Compound & Space group & Functional & Shortest contact between layers [Å] \\
\hline
Eu$_2$GeI$_6$ & P$\bar{3}$1m & r2SCAN+rVV10 & 4.21 \\
CrNbTe$_5$ & P2$_1$/m & r2SCAN+rVV10 & 3.60 \\
BaSr3Pd & Pmn21 & r2SCAN+rVV10 & 4.37 \\
CrI$_2$Cl & C2/m & r2SCAN+U+rVV10 & 4.00 \\
PaH$_2$Cl$_2$ & R$\bar{3}$m & r2SCAN+rVV10 & 3.65 \\
BiCrSe$_3$ & P2$_1$/m & r2SCAN+rVV10 & 3.83 \\
Co$_2$PdTa$_4$Se$_{12}$ & C2/m & r2SCAN+rVV10 & 3.49 \\
CoPt$_3$O$_8$ & R$\bar{3}$m & r2SCAN+rVV10 & 2.90 \\
C14H14N2Na2O5 & Pc & r2SCAN+rVV10 & 2.23 \\
Li$_2$IBr·2H$_2$O & Pmm2 & r2SCAN+rVV10 & 2.50 \\
TiS$_5$ & Cmcm & r2SCAN+rVV10 & 3.70 \\